Task: estimate the HSE06+D3(BJ) result for Pt_i^× in Pt5 S4 Se6 (space group #164) (simulation box of 60 atoms).
Answer: calculated HOMO-LUMO gap 0.193 eV

Q: What does DD-RSH-CAM give for Er_W in wolframite-type magnesium wolframate (substitution level 1/4)?
A: The calculated HOMO-LUMO gap is 1.639 eV, the net spin magnetic moment per cell is 6 μ_B and the maximum spin magnetic moment on a single atom is 3.018 μ_B.

Task: estimate the HSE06 hybrid DFT result for V_Te^× (next to 4 Ge and 2 Sn) in Ge3 Se1 Sn1 Te3 (space group #8) (simulation box of 48 atoms).
Answer: calculated HOMO-LUMO gap 0.170 eV

Task: estimate the DFT-LDA result for Zn_S in beta-gallium monosulfide (dopant: Zn, 25%).
Answer: calculated HOMO-LUMO gap 0.000 eV

Task: estimate the DFT-LDA result for a neutral Mo vacancy (site 1 of 4) in Mo4S3Se3Te2 (space group Cm) (24-atom cell).
Answer: calculated HOMO-LUMO gap 0.118 eV

Q: What does DFT (PBEsol) give for Sb_C in magnesium carbodiimide (space group #166) (substitution level 1/8)?
A: The calculated HOMO-LUMO gap is 0.147 eV.

Q: What does SCAN+rVV10 give for C1 Sn2 Y4 (space group #139)?
A: The calculated HOMO-LUMO gap is 0.000 eV.

Q: What does CAM-B3LYP give for Cd_Ge in α-quartz germanium(IV) oxide (space group #152) (dopant: Cd, 11.1%)?
A: The calculated HOMO-LUMO gap is 3.855 eV, the net spin magnetic moment per cell is 2 μ_B and the maximum spin magnetic moment on a single atom is 0.788 μ_B.

Q: What does DD-r²SCANH give for Se substituting for Br in CsO3Br (space group R3m) (1 in 9)?
A: The calculated HOMO-LUMO gap is 4.777 eV, the net spin magnetic moment per cell is 1 μ_B and the maximum spin magnetic moment on a single atom is 0.214 μ_B.

Task: estimate the HISS result for In substituting for Se in CaSeO3 (space group P21/c) (1 in 8).
Answer: calculated HOMO-LUMO gap 3.076 eV, net spin magnetic moment per cell 1 μ_B and maximum spin magnetic moment on a single atom 0.434 μ_B

Task: estimate the HSE06 hybrid DFT result for Zr_Y in Se1 Te1 Tl1 Y1 (space group #160) (substitution level 1/7).
Answer: calculated HOMO-LUMO gap 0.544 eV, net spin magnetic moment per cell 1 μ_B and maximum spin magnetic moment on a single atom 0.573 μ_B

Task: estimate the PBEsol+U result for Ag_Sn in rutile tin(IV) oxide (substitution level 1/8).
Answer: calculated HOMO-LUMO gap 0.000 eV